## α-cristobalite SiO2(101) surface with 4.9 single silanol groups per nm², band of the O-H stretch of OH bonded to Si (one mode per cell) at the reacting site after the step O-HfI3* + NH3 → O-HfI2(NH2)* + HI (earlier: HfI4 binds at O-H and loses I as HI), cell covering 1.6 square nanometres
GGA-PBEsol results
remark: not checked against measurements; another conformer than in r2SCAN+rVV10; the product may have lower forms
IR band intensity per simulation cell (electric field along the surface normal): 1.1 km/mol

## Cu(cyclo[CCHCHCHCH])(P(CH3)3) adsorbed on Al/Cu-terminated η2-CuAl(001) (axes b < c < a)
RPBE//rev-vdW-DF2 results
remark: the same calculation in rev-vdW-DF2 missed its lab check
formation energy (reference phases: Cu(s), CH4(g), PH3(g), H2(g)): 7.93 eV

## aqueous Zn(OH)(H2O)2-TeH + HF reaction (Zn–Te cleavage, ZnTe cluster model), 3 additional explicit water molecules, 1 M etchant, pathway in which the metal first binds the incoming group
PBE0-D3(BJ)/SMD//B3LYP-D4 results
remark: this method missed its lab check; a structure keeps a stray imaginary mode; includes the metal's uptake of water; the metal may hold too few waters
G(TS2) − G(separated reactants) for the Zn–Te bond-breaking step at 25 °C: 14.2 kJ mol⁻¹

## the first transition state in the aqueous cleavage of the Si-O bond of Si(NH2)2(OH)-OSiH3 (a cluster model of silicon oxynitride) by H2PO4⁻, 3 further explicit waters, etchant at 1 mol/L, associative path; at this point: Si-O forms and H transfer
ωB97M-V/SMD//B3LYP-D4 results
Wiberg bond order (WBO) of the silicon–oxygen bond to the leaving group: 0.70
q_IAO(central Si): 1.80 e
IAO atomic charge on the departing O atom: -1.01 e
Wiberg bond order of the Si–O bond being formed: 0.17

## Ir(111)-(2×2)-O (fcc hollow, 1/4 ML), band of the C-C stretch of CH3 bonded to C (mixed with the rock of CH3 bonded to C; bend of CH bonded to two C and Ru; one mode per cell) at the reacting site after the step Ru(EtCp)2 → C14H17Ru* + H* (Ru(EtCp)2 dissociates at a C-H bond of an ethyl's CH3), cell covering 1.0 square nanometres
GGA-PBEsol results
remark: not checked against measurements; the product may have lower forms
IR band intensity per simulation cell (electric field along the surface normal): 0.0 km/mol

## amorphous 1:2:1 indium-gallium-zinc oxide, Ga atom (bonded to 4 O; 1.93 Å from the defect) at an O vacancy (charge +2; the missing O was bonded to 1 In, 1 Ga and 1 Zn; nearest metals Ga at 1.9 Å, Zn at 2.1 Å, In at 3.0 Å, In at 3.1 Å and In at 3.4 Å)
LAK on r²SCAN geometries results
remark: such values missed their lab check; a learned potential made the glass; the structure isn't a minimum in HSE06; includes a lasting rearrangement of the glass
C_Q(⁷¹Ga): -19.0 MHz

## a shorted capacitor of polar (Pca21) Hf0.5Zr0.5O2 (111) between Pt(111) electrodes, 6 cation planes thick, ordered alloy, fcc Pt strained to fit the film, abrupt single-domain model, polarization counted from cubic fluorite, with W in place of all the outermost cations and 1 O added for each outermost cation at its top interface, polarized toward the top interface
r²SCAN+rVV10 results
remark: not checked against measurements; an electrode reconstructed; the film became distorted at an interface
P_⊥ (E = 0, mid-film structure, vs. cubic fluorite): 23.5 μC/cm²
electric displacement at the centre of the film: 22.0 μC/cm²
out-of-plane strain at the film center relative to bulk with the same in-plane lattice parameters: 0.3 %

## gaseous In(acac), name: (acetylacetonato)indium
binary-encounter-Bethe (BEB) theory on Hartree-Fock orbitals with an ωB97M-V threshold results
remark: not checked against measurements
total ionization cross section at an incident electron energy of 10 eV: 0.662 Å²
total ionization cross section at an incident electron energy of 12 eV: 1.53 Å²

## amorphous 3:2:1 indium-gallium-zinc oxide, In atom (bonded to 5 O; 3.79 Å from the defect) at an O vacancy (charge +2; the missing O was bonded to 2 In and 1 Ga; nearest metals Ga at 2.1 Å, In at 2.4 Å, In at 2.4 Å, In at 3.5 Å and Ga at 3.7 Å)
LAK on r²SCAN geometries results
remark: such values missed their lab check, which had only other elements; a learned potential made the glass
C_Q (e²qQ/h) of ¹¹⁵In: 259 MHz

## wurtzite ZnO with Be on 25% of the cation sites, (0001) film at -2% biaxial strain, one quasi-random Zn36Be12O48 cell, uniform polarization reversal through the layered hexagonal structure
GGA-PBEsol results
remark: the same calculation in r2SCAN+rVV10 missed its lab check; real films switch at far lower fields
intrinsic coercive field from the maximum slope of the switching path, forward: 39.1 MV/cm
intrinsic switching field from the maximum slope of the energy path, backward: 41.3 MV/cm

## amorphous 5:1:3 indium-gallium-zinc oxide, O atom (bonded to 3 In and 1 Zn; to 4 In without the defect; 3.66 Å from the defect) at interstitial H (charge +1; as a hydroxyl; nearest metals Zn at 2.6 Å, In at 2.6 Å, In at 2.7 Å, In at 2.7 Å and In at 2.8 Å)
LAK on r²SCAN geometries results
remark: such values missed their lab check; a learned potential made the glass; the sign means little, as η is near 1
¹⁷O quadrupolar coupling constant C_Q: 2.38 MHz

## interstitial Pt in a-SiCN:H with 39 at.% H, ensemble mean over amorphous models, lowest-energy site in each
DD-PBE0 on r²SCAN geometries results
remark: not checked against measurements; the glass is a bond-switching model; charge or spin leaves the guest in some cells; this method may prefer other sites; inside a band
(2+/3+) triple donor level above the valence band: -0.39 eV

## O_i point defect near the interface of a-Al2O3 on a-InGa3Zn2O8, located 2.2 Å from interface 1 within a-InGa3Zn2O8, at q = +2 bonded to 1 Al + 1 In + 1 Zn, at q = -2 bonded to 2 Al + 1 Ga + 1 Zn
HSE results
remark: one site in one model; one charge is only metastable; the glass itself may hold the carrier; includes a wider rearrangement of the stack; not converged with the cell's size; its depth differs with its charge; this method missed its lab check
0/-1 CTL referenced to the VBM of amorphous InGa3Zn2O8: 3.12 eV
(0/-1) charge transition level below the CBM of amorphous InGa3Zn2O8: -0.26 eV
0/-1 CTL referenced to the VBM of amorphous Al2O3: 2.87 eV
(0/-1) charge transition level below the CBM of amorphous Al2O3: 2.57 eV

## AlN (wurtzite), Mg content 8.33% and V content 4.17% of cation sites, fully relaxed, one Al42Mg4V2N48 SQS, uniform switching through the layered hexagonal (P6_3/mmc) structure
LDA results
remark: not checked against measurements
ferroelectric switching energy barrier: 145.0 meV per formula unit
end-point energy difference of the switching path (final minus initial) at fixed dopant arrangement: 4.3 meV per formula unit
c-axis spontaneous polarization, half the polarization change on switching: 132.5 μC/cm²

## wurtzite GaN [P6_3mc], P_N-Fe_Ga, most stable geometry for each charge state
r²SCAN results
remark: not checked against measurements
minimum principal component of the elastic dipole tensor for q = 0 (positive = expansive): 16.4 eV
second-largest principal component of the elastic dipole tensor for charge state 0 (positive if the defect expands the lattice): 18.4 eV
largest eigenvalue of the defect force-dipole tensor at charge 0 (positive when the defect expands the lattice): 18.4 eV

## elementary step CH3OH* → CH2OH* + H* on EtCp-covered Rh(211) (1.7 EtCp nm⁻²), 1.78 nm² of surface per periodic cell
optB88-vdW//rev-vdW-DF2 results
remark: the same calculation in rev-vdW-DF2 missed its lab check on clean surfaces' barriers
reaction barrier measured from the adsorbed reactant: 0.66 eV
E_a,rev (from separately adsorbed products): 0.84 eV

## Si4O5N2 (amorphous), reaction Si-N + HBr → Si-Br + H-N of one molecule with one Si-N bond, breaking one 1.62 Å bond, chosen for its low saddle-point energy, between an attacked Si with 4 N ligands and a leaving N linking 2 Si at an angle of 142°
PBE0-D3(BJ) on r²SCAN+rVV10 geometries results
remark: not checked against measurements; a learned potential made the glass
ΔE(free molecule + empty glass → pre-reaction complex): -0.46 eV

## hexagonal HfB2(0001) [P6/mmm], isostructural with AlB2, relaxed (1×1) slab 17.4 Å thick, cleaved at a 1.74 Å layer spacing to give one B face and one Hf face, for the B atom nearest the vacuum on the B face
r²SCAN results
remark: r2SCAN probably overstates the clean faces' magnetism
outward displacement from the ideal bulk position: -0.08 angstrom
displacement parallel to the surface from the ideal bulk site: 0.00 angstrom
QTAIM atomic charge: -0.46 e
shortest B-B interatomic distance: 1.811 angstrom
atomic magnetic moment: 0.00 Bohr magnetons

## Zn substituting for Al near the a-Al2O3/a-InGaZn4O7 interface, z = 1.9 Å into a-Al2O3 (z = 0 at interface 2), bonding neighbors: 5 O
TASK results
remark: one site in one model; shallow levels aren't counted
equilibrium charge state over the entire bandgap of amorphous InGaZn4O7: -1 e

## fluorinated monoclinic ZrO2(-111), with 18.0 F per nm², ligand transfer F* + BBr3 → Br* + BFBr2, which hands Br to a top Zr atom (originally bonded to 5 F and 3 O), 1.33 nm² cell
RPBE//r²SCAN+rVV10 results
remark: not checked against measurements; the starting site has a lower form; the surface is metastable, as it has a lower form
E_ads of the reactant prior to reaction (more negative = stronger binding): 0.38 eV
energy of reaction between the separated reactants and the separated products: -0.01 eV
energy of reaction from the isolated reactants to the adsorbed products, without desorption: 1.60 eV

## free-standing rutile (P42/mnm) TiO2(001) slab with 10 cation layers, 4 O per face swapped for 2 F each, both faces, 2×2 cell of area 84 Å²
PBEsol on r²SCAN+rVV10 geometries results
remark: not checked against measurements
specific surface energy (mean of both faces, relative to the crystal and free HF and H2O at 0 K): -0.17 J/m2
E_sub per substitution of 2 F for one O on the pristine slab, using HF and producing H2O (negative when energetically favoured): -1.944 eV
vacuum-level difference ΔE_vac between the two sides (absolute value): 0.02 eV

## the aqueous reaction H2F2O2Si2 (SMILES F[Si]1(F)O[SiH2]O1) + H3PO4 → SiF2(OSiH2OH)(OP(O)(OH)2), undissociated molecules at 1 mol/L in pure water, no explicit solvent
PBE0-D3(BJ)/SMD//B3LYP-D4 results
remark: checked against only a few measurements
ΔG_rxn at 25 °C: -95.2 kJ mol⁻¹

## Lu-doped polar orthorhombic Hf0.5Zr0.5O2 (Pca2₁) with Lu on 6.25% of cation sites and charge-compensating vacancies on 1.56% of O sites, uniform switching with polar-spacer interchange, (001) film, ε_biax = 0%, one quasirandom Hf15Zr15Lu2O63 cell
LDA results
remark: not checked against measurements
ferroelectric switching energy barrier: 48.1 meV per formula unit
end-point energy difference of the switching path (final minus initial) at fixed dopant arrangement: 15.9 meV per formula unit
c-axis spontaneous polarization, half the polarization change on switching: 51.8 μC/cm²

## AlN(10-10) with NH2 on every surface Al and H on every surface N, one per atom, reaction N-H* + N-AlCl2* → (N)2AlCl* + HCl (later ligand exchange; following N-H* + AlCl3 → N-AlCl2* + HCl; the grafted Al is bonded to one N and two NH2 of the surface), cell cross-section 0.93 nm² parallel to the surface
HSE06-D3(BJ)//r²SCAN+rVV10 results
remark: r2SCAN+rVV10 missed its lab check on barriers; may be largely strain; other bonds change too; the path ends above the lowest product, and the step's own rise may be far lower; the saddle may be that of another motion
max(E_j − E_i) over all states i and later states j of the reaction path, including the desorbed state: 3.25 eV

## amorphous In-Ga oxide (In:Ga = 1:5), Ga atom (with a share of the trapped electrons; neighbours O at 1.87, 1.91 and 1.91 Å; nearest metal In at 2.63 Å; 4.28 Å from the defect) at interstitial H (charge -1; as a hydroxyl; nearest metals Ga at 2.4 Å, In at 2.6 Å, Ga at 2.6 Å, Ga at 2.9 Å and In at 3.2 Å)
r²SCAN results
remark: such values missed their lab check; a learned potential made the glass; metals trap two of the electrons, and in HSE06 such forms are almost never as stable as charge +1; includes a lasting rearrangement of the glass
C_Q(⁷¹Ga): -23.0 MHz
quadrupolar asymmetry: 0.61

## rutile GeO2 [P4_2/mnm], diffusion of interstitial Ag, path: the lowest for long-range travel along one line, charge +1
r²SCAN results
remark: a rival form or path lies close; not checked against measurements
ΔP_min, lowest principal value of the transition-state elastic dipole tensor less the orientational average of the ground-state one (P > 0 for expansion): -4.4 eV
intermediate principal component of the activation elastic dipole, saddle point minus orientation-averaged ground state (positive if it expands the crystal): 1.5 eV
largest eigenvalue of ΔP_ij = P_ij(saddle) − ⟨P_ij(ground state)⟩ averaged over orientations (positive for lattice expansion): 9.9 eV

## short-circuited NbN(110)/Hf0.5Zr0.5O2(001)/NbN(110) capacitor with a ferroelectric Pca2_1 film, NaCl-type NbN strained onto a cation-ordered film of 8 cation planes, sharp-interface monodomain model, polarization relative to the cubic CaF₂-type structure
PBEsol with a finer k-mesh on r²SCAN+rVV10 geometries results
remark: the same calculation in HSE06 missed its lab check
Φ_n (P pointing toward the interface): 0.26 eV

## amorphous Ga-Zn oxide (Ga:Zn = 2:1), O atom (bonded to 2 Ga and 1 Zn; 3.82 Å from the defect) at interstitial H (charge +1; as a hydroxyl; nearest metals Ga at 2.4 Å, Zn at 2.5 Å, Zn at 2.6 Å, Ga at 2.7 Å and Ga at 3.0 Å)
r²SCAN results
remark: such values missed their lab check; a learned potential made the glass; includes a lasting rearrangement of the glass
¹⁷O quadrupolar coupling constant C_Q: 4.86 MHz
quadrupolar asymmetry: 0.50

## breaking of the Si-N bond by F⁻(aq) in silicon nitride modeled as the cluster SiF3-NHSi(NH2)3, 3 additional explicit water molecules, 1 M etchant, associative mechanism
ωB97M-V/SMD//B3LYP-D4 results
remark: this method missed its lab check; ωB97M-V's Si-N barriers are far below those from measured etch rates
electronic part (gas phase) of the Gibbs activation barrier at 25 °C: -26.2 kJ mol⁻¹
continuum solvation term of the activation Gibbs energy ΔG‡ at 25 °C: -6.9 kJ mol⁻¹
zero-point energy contribution to the Gibbs free energy of activation at 25 °C: 14.2 kJ mol⁻¹
thermal enthalpy term ΔH‡_therm of the Gibbs energy of activation at 25 °C: -5.4 kJ mol⁻¹
entropic barrier −TΔS‡ at 25 °C: 67.4 kJ mol⁻¹

## monoclinic HfO2, Cu_i-Zr_Hf, charge +2, spin 1/2, about C1 symmetry, nucleus: Cu with 4 O at 1.90 to 1.91 Å and 2 Hf at 2.55 Å, part of the defect and with the most spin
HSE results
net spin within the atom's Voronoi cell: 0.638 electrons
p-projected spin magnetization within the atom's PAW sphere: -0.006 electrons
N_d↑ − N_d↓ in the atom's PAW sphere: 0.660 electrons

## aqueous hydrolysis by water of the Ti-O bond in the titanium silicate cluster model Ti(OSiH3)2(OH)-OSiH3, hydrolytic cleavage in neat water with 3 additional explicit waters
PBE0-D3(BJ)/SMD//B3LYP-D4 results
remark: this method missed its lab check; includes the metal's uptake of water; the metal may hold too few waters; forms with a further bridge, which can be much lower, were left out
ΔG_RC relative to isolated reactants (T = 25 °C): 22.5 kJ mol⁻¹
free energy change from the separate reactants to the Ti-O bond-breaking transition state at 25 °C: 51.2 kJ mol⁻¹
G(product complex) − G(separated reactants) at 25 °C: 40.5 kJ mol⁻¹

## gaseous SiHFI, name: fluoroiodosilyl radical
binary-encounter-Bethe (BEB) theory on G0W0 levels//ωB97X-D3(BJ) results
remark: not checked against measurements
total ionization cross section at an incident electron energy of 10 eV: 0.112 Å²
total ionization cross section at an incident electron energy of 12 eV: 0.840 Å²
total ionization cross section at an incident electron energy of 15 eV: 2.36 Å²
total ionization cross section at an incident electron energy of 20 eV: 4.63 Å²
total ionization cross section at an incident electron energy of 30 eV: 7.60 Å²
total ionization cross section at an incident electron energy of 50 eV: 9.54 Å²